Simulation summary

## hydroxylated monoclinic HfO$_{2}$(-111) with terminal and bridging OH densities of 2.3 and 2.3 nm⁻² respectively, band of the antisymmetric C-H stretch of CH2 bonded to C and Zn (one mode per cell) at the reacting site after the step O-H* + ZnEt2 → O-ZnEt* + C2H6, simulation cell of 1.3 nm²
GGA-PBEsol results
remark: the product may have lower forms
mean length of the bonds involved in the stretch: 1.104 Å

## CN* ⟶ C* + N* on CoSi$_{2}$(111) with Si termination
rev-vdW-DF2 results
remark: not checked against measurements; the surface itself rearranges
surface reaction energy ΔE, each adsorbate in its own cell: 1.56 eV

## gaseous Hacnac⁺, doublet, cation of: 4-methylamino-3-penten-2-one
ωB97X-D3(BJ) results
distance between bonded nitrogen and hydrogen atoms: 1.033 Å
distance between bonded carbon and oxygen atoms: 1.226 Å

## isolated neutral V–Ir diatomic system, head-on impact, CM-frame energies, lowest electronic state obtained
scalar-relativistic LDA results
remark: not checked against measurements; lacks spin-orbit coupling, which matters here
internuclear separation at closest approach for E = 1 eV: 1.504 Å
internuclear separation at closest approach for E = 3 eV: 1.470 Å
internuclear separation at closest approach for E = 10 eV: 1.385 Å
internuclear separation at closest approach for E = 30 eV: 1.249 Å
internuclear separation at closest approach for E = 100 eV: 1.047 Å

## a-InGaZnO (In:Ga:Zn = 4:2:3), O atom (bonded to 1 Ga and 2 Zn; 3.10 Å from the defect) at an O vacancy holding one H (charge -1; as H on metal; the missing O was bonded to 2 In and 2 Zn; nearest metals Zn at 1.8 Å, Zn at 1.9 Å, In at 2.1 Å, In at 2.5 Å and Zn at 3.6 Å)
HSE06 on r2SCAN geometries results
remark: such values missed their lab check; a learned potential made the glass; it may ionize in a larger cell; metals trap two of the electrons, and in HSE06 such forms are almost never as stable as charge +1
¹⁷O C_Q: 4.57 MHz

## 4H-silicon carbide, $\mathrm{W_{i}}$, 4H polytype, charge +1, spin 1/2, about C3v symmetry, nucleus: C with 4 Si at 1.88 to 2.00 Å and 1 W at 2.31 Å, 2.31 Å from the atom with the most spin, mean of 3 alike
HSE results
isotropic ¹³C hyperfine coupling constant: -5.46 MHz
anisotropic ¹³C HFC A$_{aniso}$ (A∥ = A$_{iso}$ + 2A_aniso): 0.31 MHz
local spin population from Voronoi analysis: 0.008 electrons
s-orbital spin population in the atom's PAW sphere: -0.001 electrons
PAW-sphere p spin population of the atom: -0.004 electrons

## β-Si3N4 [P63/m], interstitial O
DD-RSH-CAM results
remark: a lower state may be missing; this method missed its lab check
transition level ε(0/−) measured from the VBM: 3.12 eV
transition level ε(0/−) measured down from the CBM: 3.76 eV
transition level ε(−/2−) measured from the VBM: 3.47 eV
transition level ε(−/2−) measured down from the CBM: 3.41 eV

## α-quartz SiO2 [P3221], vanadium (V, which isn't a vacancy) on Si's site, with the pure elements as reservoirs
rev-vdW-DF2 with HSE06 band edges results
remark: not checked against measurements
formation energy for E$_{F}$ in the middle of the band gap: 2.15 eV
lowest-formation-energy charge state at midgap: 0.00 e

## an isolated pair of neutral Li and Mn atoms, lowest electronic state found, the interaction energy over the bare nuclei's repulsion
scalar-relativistic r2SCAN results
remark: not checked against measurements
screening function Φ(R = 1.3 Å): 0.00675
screening function Φ(R = 1.4 Å): 0.00529
screening function Φ(R = 1.5 Å): 0.00413
screening function Φ(R = 1.6 Å): 0.00315
screening function Φ(R = 1.8 Å): 0.00160
screening function Φ(R = 2 Å): 0.000517

## silicon, $\mathrm{In_{Si}}$, N$_{defect}$ = 1e20 cm^-3, charge state -1, free-carrier scattering omitted
HSE06 (partly with r2SCAN force constants) + T-matrix and Boltzmann transport results
remark: the same calculation in r2SCAN missed its lab check on dopants that give free carriers
lattice thermal conductivity reduction at room temperature: 56 %
additional thermal resistivity at room temperature: 7.4 m K/kW

## rutile-type TiO$_{2}$ with 7 Ge substituted for Ti per 8 formula units, one quasi-random cell, stress-free, space group Immm, the ideal rutile cell's axes a ≤ b, single domain at 0 K and fixed strain
r2SCAN+rVV10 with PBEsol's Born charges and ε∞ results
remark: this method missed its lab check; undoped rutile TiO2 comes out much too soft
large-signal permittivity along b over ±1 MV/cm: 18.5
induced dielectric polarization P$_{ind}$ (E ∥ b, 1 MV/cm): 1.55 μC cm⁻²
volumetric capacitive energy density at 1 MV cm⁻¹ along b: 0.77 J/cm³

## SiHSiH_ad → 2 SiH_ad on Ru(10-11)
optB88-vdW//rev-vdW-DF2 results
remark: the same calculation in rev-vdW-DF2 missed its lab check; an adsorbate has partly split
activation energy from the adsorbed reactant: 0.69 eV

## dissociative electron ionisation of an isolated NiCl$_{2}$(OH$_{2}$) molecule giving neutral NiCl(OH$_{2}$), Cl⁺ and 2 outgoing electrons
B2GP-PLYP-D3(BJ)//ωB97X-D3(BJ) results
remark: not checked against measurements; the double hybrid and the other functionals disagree
thermochemical onset at 0 K: 15.73 eV

## the gas-phase ion-pair formation e⁻ + PtOCl2 → PtCl2⁺ + O⁻ + e⁻
B2GP-PLYP-D3(BJ)//ωB97X-D3(BJ) results
remark: not checked against measurements; a ground state's spin is unsure
thermochemical onset at 0 K: 11.62 eV

## ZnO (P63mc) with Al on 6.25% of the Zn sites (2.6×10²¹ cm⁻³), periodic array of neutral dopants, at the undoped r2SCAN lattice, no spin-orbit coupling
HSE06 on r2SCAN geometries results
remark: this method missed its lab check
calculated host band gap change from the same number of free electrons alone (jellium countercharge, no dopant atoms): -0.273 eV
optical band gap widening (undoped host, same electron concentration, jellium background): 1.819 eV
optical effective mass of the undoped host with the same number of electrons added in a jellium background: 0.531 m0
unscreened plasma frequency of the undoped host with the same number of electrons in a jellium background: 2.62 eV

## EtSH adsorbed on bare GaAs(110), coverage 0.74 per nm², intact
r2SCAN+rVV10 results
remark: this method missed its lab check
E$_{ad}$ (negative values indicate attraction to the surface): -1.05 eV

## H_i in a-In-Ga-Zn-O (In:Ga:Zn = 3:1:1), independent structural model 7 with 168 atoms
r²SCAN results
remark: a learned potential made the glass; not checked against measurements; the RPA puts such levels lower in energy; the trap may ionise in a larger cell
thermodynamic (+1/-1) level measured downwards from the conduction band minimum, with the site optimized separately for each charge state: -0.97 eV

## Hf_Mo with an adjacent Te vacancy in freestanding single-layer 2H-MoTe$_{2}$
rev-vdW-DF2 results
q at E$_{F}$ = E$_{VBM}$ + E$_{g}$/2: -1 e

## gaseous CoI(CO), name: carbonyliodocobalt
r2SCAN-D4//ωB97X-D3(BJ) results
remark: not checked against measurements
electron affinity E(optimized neutral) − E(optimized anion): 2.07 eV

## a-InGaZnO (In:Ga:Zn = 5:1:3), O atom (bonded to 2 In and 1 Zn at 1.91 to 2.09 Å), quenched sample no. 4, free of defects
r2SCAN with semicore states results
remark: such values missed their lab check; a learned potential made the glass
¹⁷O C_Q: 4.13 MHz

## reaction AlCpI* → Al(Cp)* + I* on Al/Rh-terminated RhAl(110)
optB88-vdW//rev-vdW-DF2 results
remark: the same calculation in rev-vdW-DF2 missed its lab check; the barrier may be far too high, as the path may not begin at the reactant's lowest pose
activation energy from the adsorbed reactant: 0.30 eV

## α-AlF$_{3}$(01-12) decorated with a single added AlF$_{3}$ unit, reaction AlBr* + F* + SiBr4(g) → AlBr2* + SiFBr3(g) at the added Al atom (originally bonded to 5 F), cell area 1.92 nm²
ωB97M-V//r2SCAN+rVV10 results
remark: not checked against measurements; a state may be metastable
ligand uptake energy (negative = exothermic): -0.11 eV

## Sc-doped, O-deficient tetragonal Hf$_{0.5}$Zr$_{0.5}$O$_{2}$ (P42/nmc) with Sc on 6.25% of cation sites and compensating vacancies on 1.56% of O sites, epitaxial constraint: polar phase (111), biaxial strain -1%, orientation of lowest energy for this phase, 1 SQS, Hf$_{15}$Zr$_{15}$Sc$_{2}$O$_{63}$
GGA-PBEsol results
remark: not checked against measurements
average high-frequency dielectric constant ε$_{∞}$: 5.33

## AlF$_{3}$ + SiH$_{3}$ → AlF$_{2}$ + SiH$_{3}$F (abstraction, gas phase)
PW6B95-D3(BJ)//ωB97X-D3(BJ) results
heat of reaction ΔH at 298 K: 12.3 kJ/mol

## amorphous oxide of In and Ga in the atomic ratio 1:1, Ga atom (bonded to 4 O; 3.34 Å from the defect) at an O vacancy (charge +2; the missing O was bonded to 2 In and 1 Ga; nearest metals In at 2.1 Å, Ga at 2.5 Å, In at 2.6 Å, In at 3.2 Å and In at 3.3 Å)
r²SCAN results
remark: not checked against measurements; a learned potential made the glass; includes a lasting rearrangement of the glass; without the cell's charged background, about 0.2 eV higher per unit of positive charge; with the core hole its sign may differ
Ga 1s binding energy shift in the initial-state approximation, relative to the Ga mean in the pristine film: 0.44 eV
defect-induced initial-state shift in the Ga 1s binding energy of the same atom: 0.42 eV

## zirconium copper silicide Zr$_{3}$Cu$_{4}$Si$_{4}$ [Immm], r2SCAN-relaxed structure, a < b < c
r2SCAN + spin-orbit coupling results
specific Sharvin conductance, (111) plane: 0.394 ×10¹⁵ S/m²

## gaseous GeI3, name: triiodogermyl radical
r2SCAN-D4//ωB97X-D3(BJ) results
remark: not checked against measurements; probably a little low, as the bonds to iodine come out too short
E(neutral) − E(anion) with both at the neutral equilibrium geometry: 2.86 eV
vertical detachment energy of the anion: 3.85 eV

## Cl_O in amorphous In-Zn oxide (In:Zn = 2:1), O site with initial bond lengths O–In 2.11, 2.14, 2.16 Å and O–Zn 2.39 Å, Fermi level at the CBM, chemical potentials from ½Cl$_{2}$ and ½O$_{2}$
r²SCAN results
remark: a learned potential made the glass; not checked against measurements; one site in one model
E$_{f}$ (q = +1): 0.90 eV

## zinc-blende GaP [F-43m], O on P's site, net spin 0 μB at charge +1 and 1 μB at charge 0
r²SCAN results
remark: this level is far from its measurements; such energies were too low in their lab check
vertical emission energy for radiative capture of an electron by the defect in charge state +1: 0.52 eV
vertical photoionisation energy for electron release from charge state 0: 1.18 eV
E$_{em}$ for hole capture at q = 0 (vertical, if radiative): 0.67 eV
E$_{abs}$ for hole photoemission to the valence band from q = +1 (vertical): 1.33 eV

## a-InGaZnO$_{4}$ (6.9 OH/nm²), N atom (bonded to 2 C and Hf; accepting an H bond from O; one of 2 alike) of intact adsorbed Hf(NMe2)4, θ = 0.86 nm⁻²
HSE06 ΔSCF on r2SCAN+rVV10 geometries results
remark: not checked against measurements; one small patch, and a learned potential made the glass; the surface is metastable, as it has a lower form
N 1s core-level shift with respect to N bound to 2 C and Hf in gas-phase Hf(NMe2)4: -0.42 eV

## polar orthorhombic HfO$_{2}$ (space group Pca2_1) with 3.12% of the cations replaced by La and 3.12% by Nb, zero stress, single Hf$_{30}$LaNbO$_{64}$ SQS, homogeneous polarization switching via the tetragonal phase
r2SCAN+rVV10 results
remark: this method missed its lab check; real films switch at far lower fields
ideal coercive field from the steepest point of the switching energy profile, forward: 17.1 MV/cm
intrinsic coercive field for backward switching, from the steepest slope of the energy path: 16.4 MV/cm

## amorphous As2Se3, reaction As-Se + H2O → As-OH + H-Se of one molecule with one As-Se bond, at the bond with the lowest transition state found
r2SCAN+rVV10 results
remark: barely checked against measurements; a learned potential made the glass; probably about 0.2 eV too low, to judge by coupled cluster on molecules; the molecule may have easier ways to react
activation energy relative to the molecule's lowest-energy state next to the bond: 0.65 eV